DFT results

We ran r2SCAN+rVV10 on the ligand transfer F* + SiCl(CH3)3 → Cl* + SiF(CH3)3, which hands Cl to a top Si atom (originally bonded to 3 O and 1 F) on α-cristobalite SiO2(101) with 4.9 F per nm² (1.63 nm² cell) and found that its ZPE correction to the activation energy from the adsorbed state is 0.00 eV, its ΔZPE‡ (separated reactants → TS) is 0.02 eV, its zero-point energy change upon adsorption prior to reaction is 0.03 eV and its zero-point contribution to the reaction energy with reactants and products both at infinite separation is -0.01 eV.

We ran r2SCAN+rVV10 on the reaction PH2* + H* → PH* + H2(g) (elimination from an adsorbed fragment; the group's H leaves with the other site's H) at two neighbouring rebonded atoms at a step's foot (Si-PH2 and Si-H) on otherwise hydrogen-terminated Si(001) 2x1 surface with rebonded SB-type steps (surface supercell of 4.73 nm²) (remark: the saddle may be that of another motion) and found that its ZPE correction to the barrier is -0.15 eV.